First-principles data

Task: estimate the r2SCAN result for the Ti_Mo–S_Mo defect pair in Mo (No. 229) (108-site supercell, pair separation 2.75 Å, lattice-site separation 3.15 Å, 4 common host neighbors) (remark: this method missed its lab check on indium's pairs in Cu and Ag).
Answer: binding energy of the complex (positive if association is favoured) 0.092 eV